Relaxed structures from a DFT study of these cases:
- Ge on Si's site with added H near the interface of nitrided SiO2 on the polar faces of 4H-SiC
- Ge on Si's site near the interface of nitrided SiO2 on the polar faces of 4H-SiC

They can include metastable forms and reference structures, such as a clean host or a free molecule. Learned potentials proposed many of the starting structures, and made any amorphous part.

A periodic cell (C83GeH4N13O62Si121, net moment 1 μB), relaxed in HSE06:
284
Lattice="11.0972 0 0 -0.4268 11.089 0 -0.4669 -0.38 26.8402" pbc="T T T"
C 7.988 0.706 0.548
C 2.026 2.065 0.726
C 3.285 7.296 0.696
C 0.202 7.951 0.684
C 10.127 2.945 0.81
C 6.334 6.526 0.758
N 5.003 1.382 0.935
C 1.212 5.064 0.874
N 8.37 8.791 0.899
N 5.403 9.571 0.88
N 10.541 10.975 0.909
N 7.091 3.615 0.98
N 4.191 4.29 0.986
N 9.244 5.83 1.018
N 2.448 10.254 0.953
Si 9.727 1.139 1.317
Si 5.023 7.86 1.296
Si 1.989 8.555 1.338
Si 10.043 9.292 1.303
Si 7.101 10.012 1.263
Si 1.574 0.328 1.368
Si 6.679 1.908 1.354
Si 3.758 2.594 1.373
Si 0.763 3.338 1.434
Si 8.771 4.143 1.439
Si 5.839 4.785 1.444
Si 2.944 5.522 1.434
Si 8.043 7.083 1.413
Si 4.137 10.763 1.373
Si -0.164 6.255 1.472
C 9.679 1.139 3.216
C 6.707 1.862 3.241
C 4.989 7.779 3.207
C 1.989 8.501 3.232
C 10.121 9.243 3.212
C 7.125 10.035 3.188
C 1.575 0.383 3.252
C 3.711 2.598 3.264
C 0.742 3.341 3.297
C 8.825 4.095 3.302
C 5.852 4.837 3.307
C 2.88 5.57 3.298
C -0.124 6.294 3.319
C 7.973 7.063 3.284
C 4.14 10.739 3.255
Si 8.833 10.492 3.845
Si 6.275 0.147 3.877
Si 3.284 0.875 3.89
Si 0.296 1.61 3.882
Si 8.401 2.361 3.887
Si 5.426 3.097 3.896
Si 2.451 3.836 3.912
Si 10.54 4.569 3.919
Si 7.552 5.336 3.925
Si 4.579 6.07 3.911
Si 1.586 6.79 3.907
Si 9.684 7.542 3.904
Si 6.694 8.305 3.865
Si 3.706 9.011 3.865
Si 0.718 9.743 3.87
C 8.83 10.485 5.748
C 6.277 0.146 5.775
C 3.288 0.879 5.778
C 0.294 1.613 5.768
C 8.403 2.361 5.775
C 5.434 3.103 5.779
C 2.444 3.841 5.792
C 10.538 4.579 5.793
C 7.55 5.333 5.804
C 4.574 6.07 5.798
C 1.581 6.79 5.792
C 9.68 7.538 5.785
C 6.689 8.29 5.773
C 3.707 9.009 5.77
C 0.722 9.739 5.763
Si 1.577 0.375 6.38
Si 9.679 1.121 6.374
Si 6.702 1.867 6.411
Si 3.733 2.608 6.389
Si 0.724 3.347 6.386
Si 8.825 4.092 6.401
Si 5.846 4.831 6.42
Si 2.87 5.567 6.415
Si -0.135 6.309 6.405
Si 7.972 7.057 6.416
Si 4.988 7.792 6.42
Si 2.001 8.511 6.404
Si 10.11 9.257 6.391
Si 7.125 10.006 6.405
Si 4.144 10.737 6.396
C 9.672 1.121 8.245
C 1.58 0.372 8.264
C 6.698 1.87 8.304
C 3.745 2.615 8.257
C 0.719 3.356 8.257
C 8.819 4.097 8.274
C 5.841 4.83 8.31
C 2.87 5.566 8.298
C -0.14 6.316 8.284
C 7.973 7.053 8.31
C 4.985 7.787 8.314
C 1.998 8.504 8.293
C 10.108 9.254 8.275
C 7.123 10.003 8.303
C 4.149 10.737 8.286
Si 2.037 2.123 8.813
Si -0.156 -0.108 8.87
Si 7.979 0.64 8.931
Si 4.988 1.373 8.932
Si 10.089 2.846 8.851
Si 7.124 3.6 8.931
Si 4.139 4.33 8.947
Si 1.153 5.1 8.889
Si 9.259 5.814 8.927
Si 6.265 6.555 8.944
Si 0.286 8.032 8.937
Si 8.408 8.779 8.938
Si 2.451 10.217 8.896
Si 3.279 7.284 8.957
Si 5.416 9.506 8.951
C 2.07 2.186 10.645
C 10.883 -0.118 10.745
C 10.083 2.844 10.705
C 7.975 0.649 10.832
C 4.975 1.372 10.839
C 7.13 3.605 10.826
C 1.149 5.116 10.76
C 9.262 5.811 10.828
C 6.266 6.555 10.84
C 8.409 8.782 10.839
C 2.492 10.164 10.779
C 4.145 4.333 10.864
C 3.269 7.271 10.87
C 0.275 8.033 10.851
C 5.414 9.497 10.86
Ge 1.587 0.41 11.204
Si 0.723 3.345 11.16
Si 9.699 1.158 11.431
Si 6.686 1.882 11.441
Si 8.858 4.072 11.427
Si 7.981 7.055 11.436
Si 3.696 2.609 11.478
Si 5.858 4.832 11.475
Si 2.837 5.544 11.491
Si -0.131 6.294 11.479
Si 4.976 7.762 11.498
Si 1.976 8.499 11.495
Si 10.113 9.284 11.478
Si 7.119 10.011 11.459
Si 4.135 10.735 11.482
C 0.738 3.273 12.895
H 1.535 0.428 12.988
C 9.738 1.179 13.336
C 6.676 1.894 13.314
C 8.897 4.059 13.343
C 7.992 7.067 13.303
C 7.107 10.022 13.349
C 3.66 2.601 13.417
C 5.893 4.838 13.386
C 2.813 5.512 13.425
C -0.138 6.263 13.425
C 4.957 7.733 13.421
C 1.944 8.516 13.4
C 10.127 9.329 13.409
C 4.098 10.731 13.402
Si 8.409 2.365 13.915
Si 2.194 3.754 13.903
Si -0.38 4.402 13.876
Si 7.653 5.335 13.915
Si 8.811 10.563 13.948
Si 6.254 0.174 13.963
Si 5.42 3.137 14
Si 9.671 7.587 13.967
Si 6.692 8.274 13.971
Si 3.665 8.984 13.959
C 1.543 0.452 14.145
Si 0.318 1.885 14.066
Si 4.543 5.968 14.052
Si 1.549 6.729 14.09
Si 3.344 0.909 14.196
Si 0.696 9.723 14.242
C 0.689 3.417 15.214
O 7.931 5.438 15.532
H 6.709 8.269 15.451
O 8.436 2.199 15.556
O 3.462 8.891 15.582
O 8.605 10.742 15.588
N 6.369 0.429 15.705
O 4.543 5.678 15.692
N 9.504 7.739 15.686
O 3.761 1.009 15.776
N 5.445 3.138 15.761
N 1.611 6.719 15.879
N 0.732 9.309 15.938
Si 7.989 0.763 16.194
H 0.664 3.443 16.3
Si 2.138 8.337 16.341
Si 5.189 1.516 16.356
Si 8.971 6.284 16.433
Si 5.018 4.511 16.736
O 10.323 5.394 16.721
Si -0.636 8.689 16.774
Si 0.588 6.18 17.199
O 6.104 5.192 17.733
O 7.975 0.882 17.773
O 3.92 3.92 17.82
O 8.217 6.752 17.752
O 0 7.587 17.786
O 2.627 8.278 17.856
O 9.748 9.621 17.885
O 5.07 1.594 17.973
Si 6.875 6.354 18.538
O 1.146 5.582 18.625
O 5.973 7.688 18.697
O 0.308 0.609 18.798
Si 4.036 2.593 18.758
O 2.587 1.899 18.896
Si 10.021 10.456 19.234
Si 7.643 0.396 19.268
O 2.067 10.343 19.32
O 6.057 10.344 19.305
Si 2.489 8.787 19.366
Si 1.761 0.682 19.518
Si 5.556 8.851 19.742
O 9.025 -0.212 19.8
O 7.438 5.816 19.945
Si 0.682 6.332 20.033
O 3.968 8.777 20.005
O 7.402 1.732 20.136
O 10.143 6.192 20.137
O 1.45 7.782 20.11
O 4.577 2.842 20.249
O -0.37 9.812 20.58
Si 8.801 5.508 20.761
O 8.914 3.881 20.858
O 1.474 0.841 21.119
O 6.253 8.472 21.139
Si 7.903 2.705 21.339
O 1.183 5.619 21.406
Si 5.112 2.629 21.754
Si 0.232 10.699 21.82
O 6.536 3.388 21.895
O 5.423 1.087 22.162
O 8.566 6.112 22.231
O 7.655 10.406 22.173
O 8.625 1.839 22.501
Si 6.637 9.211 22.504
O 10.557 0.121 22.751
O 3.988 3.13 22.78
O 1.267 9.936 22.805
Si 8.996 0.345 23.003
Si 1.285 5.77 23.006
O 5.345 9.828 23.241
O 7.34 8.149 23.448
Si 5.295 0.244 23.536
Si 7.729 6.598 23.499
O 2.329 6.916 23.451
O 1.831 4.37 23.567
O 6.395 5.701 23.684
O -0.101 6.117 23.747
O 3.741 0.212 23.893
Si 3.185 3.67 24.058
Si 2.04 10.367 24.166
O 8.65 0.028 24.57
O 4.576 7.323 24.67
O 6.162 0.869 24.773
O 4.194 4.692 24.797
Si 5.287 5.875 24.835
O 8.636 6.532 24.814
Si 2.982 7.525 24.788
O 2.551 9.054 24.928
O 1.516 0.145 25.132
O 2.654 2.541 25.086
Si 10.123 6.052 25.106
O -0.046 2.173 25.225
O 8.28 2.371 25.359
Si 7.618 0.869 25.512
O 9.981 4.475 25.482
Si 1.428 1.662 25.693
Si 9.739 2.917 25.835
O 2.543 6.717 26.133
O -0.297 7.146 26.133
O 6.105 5.897 26.218
H 0.787 4.689 26.625

A periodic cell (C83GeH4N13O62Si121, charge -1), relaxed in HSE06:
284
Lattice="11.0972 0 0 -0.4268 11.089 0 -0.4669 -0.38 26.8402" pbc="T T T"
C 7.99 0.702 0.558
C 2.032 2.062 0.728
C 3.289 7.292 0.705
C 0.205 7.946 0.693
C 10.131 2.94 0.817
C 6.336 6.519 0.764
N 5.007 1.377 0.944
C 1.215 5.06 0.881
N 8.374 8.787 0.907
N 5.406 9.566 0.889
N 10.545 10.97 0.915
N 7.095 3.609 0.988
N 4.195 4.285 0.991
N 9.248 5.825 1.024
N 2.451 10.249 0.959
Si 9.732 1.133 1.329
Si 5.026 7.855 1.309
Si 10.046 9.288 1.316
Si 7.104 10.007 1.278
Si 1.579 0.324 1.379
Si 6.682 1.903 1.37
Si 3.762 2.59 1.385
Si 0.767 3.333 1.444
Si 2.946 5.517 1.444
Si 8.046 7.077 1.423
Si 1.992 8.55 1.35
Si 4.14 10.758 1.387
Si 8.775 4.138 1.452
Si 5.842 4.779 1.456
Si -0.161 6.251 1.484
C 9.684 1.134 3.224
C 4.993 7.774 3.214
C 1.992 8.497 3.24
C 10.126 9.239 3.221
C 7.129 10.03 3.198
C 1.579 0.38 3.261
C 6.711 1.857 3.253
C 3.713 2.592 3.272
C 0.747 3.335 3.304
C 8.83 4.09 3.311
C 5.856 4.831 3.314
C 2.883 5.566 3.305
C -0.12 6.289 3.328
C 7.977 7.058 3.291
C 4.142 10.734 3.265
Si 6.277 0.141 3.894
Si 3.287 0.87 3.908
Si 0.301 1.605 3.899
Si 8.408 2.354 3.901
Si 5.428 3.091 3.912
Si 2.455 3.831 3.926
Si 10.546 4.563 3.933
Si 7.556 5.33 3.937
Si 4.583 6.064 3.922
Si 1.591 6.786 3.921
Si 9.688 7.539 3.918
Si 6.698 8.3 3.877
Si 3.709 9.006 3.88
Si 0.722 9.739 3.887
Si 8.838 10.487 3.86
C 6.277 0.139 5.785
C 3.29 0.873 5.793
C 0.3 1.607 5.782
C 8.413 2.353 5.784
C 5.434 3.095 5.791
C 2.448 3.835 5.8
C 10.546 4.572 5.802
C 7.555 5.326 5.81
C 4.58 6.065 5.802
C 1.587 6.788 5.801
C 9.686 7.537 5.797
C 6.694 8.284 5.778
C 3.711 9.004 5.779
C 0.726 9.736 5.777
C 8.835 10.481 5.759
Si 1.581 0.37 6.411
Si 9.689 1.112 6.399
Si 6.71 1.862 6.42
Si 3.73 2.601 6.418
Si 0.733 3.339 6.409
Si 8.832 4.086 6.413
Si 5.85 4.824 6.434
Si 2.876 5.562 6.427
Si -0.129 6.305 6.417
Si 7.977 7.051 6.428
Si 4.993 7.786 6.431
Si 2.007 8.509 6.427
Si 10.116 9.258 6.418
Si 7.128 10.001 6.418
Si 4.143 10.73 6.422
C 1.583 0.365 8.285
C 9.687 1.109 8.268
C 6.711 1.867 8.296
C 3.738 2.605 8.282
C 0.731 3.345 8.274
C 8.827 4.092 8.279
C 5.846 4.822 8.314
C 2.878 5.56 8.298
C -0.135 6.312 8.287
C 7.979 7.047 8.313
C 4.991 7.78 8.315
C 2.005 8.504 8.309
C 10.116 9.259 8.3
C 7.126 9.997 8.304
C 4.143 10.729 8.306
Si -0.126 -0.105 8.937
Si 7.985 0.634 8.938
Si 5.005 1.37 8.941
Si 2.033 2.093 8.875
Si 10.095 2.841 8.866
Si 7.13 3.594 8.94
Si 1.162 5.098 8.893
Si 9.267 5.808 8.935
Si 8.41 8.775 8.945
Si 4.143 4.321 8.969
Si 6.269 6.547 8.952
Si 3.287 7.277 8.964
Si 0.292 8.026 8.954
Si 5.417 9.5 8.966
Si 2.435 10.224 8.952
C 2.036 2.142 10.705
C 10.084 2.842 10.712
C -0.171 -0.111 10.815
C 7.983 0.64 10.829
C 5.028 1.379 10.809
C 7.142 3.604 10.829
C 1.16 5.123 10.751
C 9.271 5.806 10.831
C 6.273 6.544 10.841
C 8.407 8.775 10.833
C 2.451 10.162 10.827
C 4.146 4.312 10.866
C 3.282 7.257 10.865
C 0.277 8.023 10.859
C 5.407 9.495 10.855
Si 0.728 3.353 11.149
Si 9.701 1.145 11.43
Si 6.701 1.879 11.439
Si 8.865 4.069 11.434
Si 7.985 7.049 11.434
Ge 1.617 0.409 11.549
Si 3.695 2.541 11.511
Si 5.856 4.818 11.478
Si 2.852 5.529 11.49
Si -0.123 6.287 11.486
Si 4.985 7.761 11.493
Si 1.991 8.483 11.488
Si 10.11 9.284 11.473
Si 7.112 10.004 11.452
Si 4.106 10.77 11.501
H 3.316 0.904 12.18
C 0.742 3.331 12.876
C 9.728 1.182 13.328
C 6.684 1.889 13.314
C 8.005 7.065 13.298
C 7.129 10.013 13.339
C 3.706 2.691 13.433
C 8.906 4.058 13.351
C 5.918 4.84 13.393
C 2.821 5.52 13.425
C -0.129 6.26 13.437
C 4.975 7.714 13.415
C 1.971 8.496 13.382
C 10.12 9.316 13.388
C 4.184 10.676 13.397
C 1.555 0.424 13.621
Si 3.359 0.906 13.934
Si 0.354 1.854 13.923
Si 8.409 2.364 13.915
Si 2.215 3.758 13.899
Si -0.371 4.391 13.89
Si 7.668 5.339 13.914
Si 3.7 8.976 13.944
Si 8.817 10.563 13.937
Si 6.273 0.154 13.955
Si 5.431 3.147 14.006
Si 4.555 5.96 14.048
Si 9.681 7.59 13.951
Si 6.704 8.27 13.96
Si 1.566 6.741 14.075
Si 0.718 9.752 14.097
C 0.719 3.336 15.191
H 6.721 8.264 15.442
O 7.954 5.459 15.533
O 3.675 0.981 15.598
O 8.411 2.202 15.559
O 3.493 8.898 15.568
O 8.575 10.751 15.577
N 6.331 0.416 15.698
O 4.552 5.664 15.693
N 9.513 7.772 15.671
N 5.422 3.108 15.772
N 0.742 9.405 15.84
N 1.62 6.778 15.865
Si 7.945 0.768 16.181
Si 5.07 1.464 16.275
H 0.692 3.321 16.278
Si 2.131 8.413 16.29
Si 8.986 6.321 16.425
Si 5.023 4.49 16.729
O 10.345 5.438 16.718
Si -0.613 8.76 16.705
Si 0.602 6.246 17.176
O 6.117 5.184 17.723
O 8.22 6.775 17.747
O 0.021 7.666 17.74
O 7.951 0.878 17.766
O 3.932 3.926 17.838
O 2.583 8.4 17.824
O 9.781 9.681 17.839
O 4.912 1.508 17.901
Si 6.877 6.355 18.519
O 1.151 5.647 18.611
Si 4.002 2.573 18.735
O 5.962 7.681 18.699
O 0.27 0.659 18.836
O 2.516 1.977 18.948
Si 10.01 10.47 19.219
Si 7.63 0.382 19.253
Si 2.463 8.848 19.348
O 6.031 10.345 19.303
O 2.055 10.411 19.367
Si 1.72 0.737 19.556
Si 5.532 8.85 19.73
O 8.997 -0.261 19.784
O 7.44 5.822 19.933
Si 0.68 6.376 20.018
O 3.944 8.79 19.982
O 7.413 1.719 20.132
O 10.141 6.21 20.128
O 1.432 7.833 20.095
O 4.607 2.771 20.217
O -0.381 9.826 20.572
Si 8.802 5.511 20.745
O 8.916 3.883 20.846
O 6.211 8.477 21.141
O 1.427 0.874 21.16
Si 7.909 2.701 21.325
O 1.183 5.665 21.394
Si 5.12 2.603 21.732
Si 0.211 10.698 21.826
O 6.537 3.378 21.879
O 5.441 1.072 22.172
O 8.57 6.102 22.223
O 7.622 10.415 22.169
O 8.633 1.839 22.494
Si 6.617 9.209 22.501
O 10.532 0.082 22.771
O 3.989 3.115 22.751
O 1.259 9.936 22.802
Si 8.974 0.339 23.004
Si 1.288 5.779 22.995
O 5.341 9.818 23.272
O 7.345 8.145 23.426
O 1.84 4.369 23.525
Si 7.735 6.595 23.49
O 2.331 6.918 23.458
Si 5.294 0.239 23.55
O 6.402 5.699 23.686
O -0.094 6.109 23.753
O 3.735 0.214 23.886
Si 3.187 3.662 24.029
Si 2.036 10.367 24.162
O 8.625 0.022 24.57
O 4.579 7.317 24.668
O 6.149 0.872 24.792
O 4.197 4.683 24.771
Si 5.289 5.867 24.833
O 8.643 6.537 24.805
Si 2.986 7.526 24.793
O 2.556 9.057 24.923
O 1.516 0.146 25.131
O 2.646 2.544 25.066
Si 10.126 6.049 25.11
O -0.046 2.172 25.229
O 8.28 2.365 25.365
Si 7.61 0.866 25.527
O 9.976 4.471 25.484
Si 1.43 1.663 25.694
Si 9.739 2.913 25.845
O 2.55 6.72 26.138
O -0.297 7.141 26.138
O 6.097 5.885 26.222
H 0.788 4.685 26.632

A periodic cell (C83GeH4N13O62Si121, charge -1), relaxed in HSE06:
284
Lattice="11.0972 0 0 -0.4268 11.089 0 -0.4669 -0.38 26.8402" pbc="T T T"
C 7.99 0.703 0.557
C 2.032 2.063 0.727
C 3.289 7.295 0.705
C 0.206 7.947 0.693
C 10.131 2.942 0.816
C 6.337 6.521 0.764
N 5.008 1.38 0.943
C 1.215 5.062 0.88
N 8.375 8.789 0.906
N 5.407 9.568 0.888
N 10.546 10.972 0.914
N 7.096 3.612 0.987
N 4.195 4.287 0.991
N 9.249 5.827 1.024
N 2.452 10.251 0.959
Si 9.732 1.135 1.327
Si 5.027 7.857 1.308
Si 10.047 9.29 1.316
Si 7.105 10.009 1.276
Si 1.579 0.326 1.379
Si 6.683 1.906 1.368
Si 3.762 2.592 1.385
Si 0.767 3.335 1.443
Si 2.947 5.519 1.444
Si 8.047 7.08 1.422
Si 1.993 8.553 1.35
Si 4.141 10.76 1.386
Si 8.776 4.14 1.451
Si 5.843 4.781 1.455
Si -0.16 6.252 1.485
C 9.685 1.136 3.224
C 4.994 7.776 3.214
C 1.993 8.499 3.24
C 10.127 9.241 3.22
C 7.131 10.032 3.196
C 1.58 0.381 3.26
C 6.712 1.859 3.251
C 3.715 2.594 3.272
C 0.748 3.336 3.303
C 8.831 4.091 3.31
C 5.857 4.832 3.314
C 2.884 5.568 3.305
C -0.119 6.29 3.329
C 7.978 7.06 3.29
C 4.144 10.736 3.264
Si 6.28 0.143 3.891
Si 3.288 0.872 3.906
Si 0.302 1.607 3.897
Si 8.407 2.356 3.9
Si 5.429 3.093 3.91
Si 2.455 3.833 3.926
Si 10.548 4.563 3.932
Si 7.558 5.333 3.936
Si 4.584 6.066 3.921
Si 1.592 6.789 3.921
Si 9.69 7.541 3.918
Si 6.699 8.301 3.877
Si 3.71 9.008 3.879
Si 0.723 9.741 3.887
Si 8.839 10.489 3.858
C 6.281 0.141 5.782
C 3.292 0.876 5.791
C 0.301 1.609 5.78
C 8.411 2.356 5.783
C 5.435 3.097 5.791
C 2.449 3.838 5.801
C 10.548 4.57 5.801
C 7.558 5.329 5.809
C 4.581 6.066 5.801
C 1.588 6.792 5.801
C 9.688 7.539 5.795
C 6.695 8.286 5.777
C 3.712 9.006 5.777
C 0.729 9.738 5.776
C 8.838 10.482 5.755
Si 1.583 0.372 6.409
Si 9.688 1.115 6.394
Si 6.708 1.863 6.421
Si 3.731 2.604 6.415
Si 0.735 3.338 6.412
Si 8.833 4.087 6.412
Si 5.853 4.827 6.43
Si 2.876 5.566 6.426
Si -0.128 6.304 6.413
Si 7.98 7.055 6.429
Si 4.994 7.788 6.43
Si 2.009 8.513 6.429
Si 10.119 9.259 6.418
Si 7.132 10.001 6.416
Si 4.148 10.732 6.414
C 1.587 0.368 8.283
C 9.684 1.112 8.258
C 6.706 1.867 8.304
C 3.739 2.609 8.282
C 0.734 3.342 8.282
C 8.826 4.093 8.277
C 5.849 4.827 8.312
C 2.878 5.566 8.298
C -0.134 6.307 8.277
C 7.983 7.051 8.315
C 4.992 7.781 8.314
C 2.006 8.511 8.313
C 10.121 9.261 8.298
C 7.133 9.997 8.303
C 4.151 10.731 8.296
Si -0.129 -0.1 8.926
Si 7.986 0.634 8.936
Si 4.996 1.368 8.939
Si 2.039 2.091 8.883
Si 10.093 2.84 8.864
Si 7.131 3.597 8.938
Si 1.162 5.098 8.893
Si 9.268 5.809 8.935
Si 2.446 10.233 8.945
Si 4.145 4.332 8.954
Si 6.274 6.553 8.952
Si 3.284 7.285 8.976
Si 0.291 8.018 8.951
Si 8.421 8.777 8.96
Si 5.426 9.499 8.952
C 2.062 2.131 10.72
C 10.082 2.843 10.71
C -0.183 -0.08 10.793
C 7.973 0.642 10.828
C 4.989 1.371 10.831
C 7.136 3.601 10.827
C 1.163 5.112 10.751
C 9.267 5.801 10.832
C 6.278 6.552 10.841
C 0.269 7.98 10.829
C 8.438 8.786 10.843
C 5.432 9.484 10.847
C 2.497 10.204 10.817
C 4.155 4.339 10.857
C 3.269 7.281 10.872
Si 0.734 3.342 11.143
Si 9.691 1.152 11.43
Si 6.691 1.877 11.437
Si 8.863 4.068 11.432
Si 7.997 7.063 11.435
Ge 1.582 0.367 11.541
Si 3.703 2.612 11.458
Si 5.867 4.831 11.476
Si 2.844 5.553 11.488
Si -0.123 6.276 11.482
Si 4.976 7.755 11.491
Si 1.933 8.537 11.525
Si 10.194 9.299 11.521
Si 7.137 9.995 11.452
Si 4.156 10.722 11.459
H 0.715 9.729 12.186
C 0.728 3.319 12.868
C 9.719 1.169 13.334
C 6.677 1.885 13.307
C 8.899 4.049 13.348
C 7.992 7.049 13.302
C 7.097 10.013 13.34
C 3.685 2.608 13.372
C 5.904 4.829 13.391
C 2.826 5.486 13.427
C -0.132 6.251 13.441
C 4.974 7.717 13.416
C 1.998 8.427 13.418
C 10.05 9.294 13.434
C 4.124 10.707 13.358
C 1.583 0.447 13.607
Si 6.245 0.16 13.94
Si 0.348 1.848 13.919
Si 8.403 2.358 13.915
Si 2.205 3.73 13.879
Si -0.376 4.386 13.886
Si 7.661 5.327 13.92
Si 3.687 8.966 13.945
Si 3.329 0.891 14.03
Si 5.415 3.127 13.982
Si 4.55 5.959 14.047
Si 9.661 7.574 13.968
Si 6.7 8.262 13.962
Si 0.708 9.717 13.997
Si 8.788 10.549 13.953
Si 1.572 6.71 14.092
C 0.718 3.325 15.183
H 6.718 8.261 15.444
O 7.96 5.439 15.537
O 8.383 2.204 15.558
O 3.501 8.936 15.573
O 8.54 10.749 15.589
N 6.301 0.421 15.687
O 3.654 0.981 15.651
N 5.379 3.112 15.75
O 4.556 5.679 15.693
N 9.507 7.747 15.687
N 0.733 9.4 15.801
N 1.634 6.769 15.876
Si 7.918 0.77 16.181
Si 5.07 1.477 16.291
H 0.701 3.312 16.27
Si 2.123 8.43 16.269
Si 8.994 6.297 16.436
Si 5.01 4.498 16.725
O 10.359 5.421 16.727
Si -0.602 8.755 16.688
Si 0.611 6.245 17.183
O 6.112 5.17 17.723
O 0.024 7.664 17.736
O 7.91 0.89 17.764
O 3.919 3.933 17.834
O 8.227 6.74 17.761
O 2.57 8.421 17.809
O 9.789 9.679 17.825
O 4.925 1.532 17.913
Si 6.876 6.338 18.524
O 1.155 5.647 18.62
Si 3.999 2.59 18.744
O 5.969 7.67 18.697
O 0.278 0.658 18.825
O 2.521 1.98 18.952
Si 10.015 10.469 19.203
Si 7.622 0.38 19.253
Si 2.46 8.85 19.338
O 6.03 10.336 19.304
O 2.065 10.417 19.379
Si 1.722 0.739 19.557
Si 5.531 8.839 19.725
O 8.999 -0.254 19.762
O 7.431 5.807 19.943
Si 0.677 6.38 20.02
O 3.943 8.776 19.968
O 7.408 1.714 20.139
O 10.137 6.209 20.131
O 1.429 7.838 20.091
O 4.606 2.796 20.223
O -0.383 9.83 20.563
Si 8.801 5.507 20.748
O 8.919 3.877 20.848
O 6.205 8.47 21.14
O 1.419 0.88 21.158
Si 7.911 2.698 21.328
O 1.181 5.671 21.398
Si 5.121 2.613 21.736
Si 0.208 10.698 21.82
O 6.541 3.38 21.885
O 5.436 1.078 22.169
O 8.569 6.097 22.226
O 7.623 10.412 22.158
O 8.634 1.835 22.497
Si 6.616 9.207 22.495
O 10.53 0.075 22.77
O 3.992 3.123 22.757
O 1.258 9.938 22.797
Si 8.972 0.333 23
Si 1.287 5.783 22.998
O 5.341 9.822 23.266
O 7.344 8.146 23.423
Si 5.292 0.242 23.547
O 1.839 4.372 23.528
Si 7.733 6.596 23.49
O 2.331 6.921 23.459
O 6.399 5.702 23.687
O -0.096 6.113 23.755
O 3.734 0.216 23.883
Si 3.186 3.668 24.034
Si 2.034 10.37 24.157
O 8.619 0.017 24.566
O 4.579 7.322 24.672
O 6.148 0.874 24.789
O 4.193 4.69 24.776
Si 5.288 5.872 24.835
O 8.641 6.539 24.806
Si 2.985 7.53 24.795
O 2.553 9.06 24.922
O 1.515 0.149 25.127
O 2.646 2.547 25.068
Si 10.124 6.051 25.112
O -0.045 2.175 25.229
O 8.282 2.362 25.363
Si 7.608 0.865 25.524
O 9.973 4.473 25.483
Si 1.431 1.664 25.694
Si 9.739 2.914 25.843
O 2.548 6.724 26.139
O -0.298 7.143 26.139
O 6.098 5.887 26.222
H 0.789 4.688 26.631
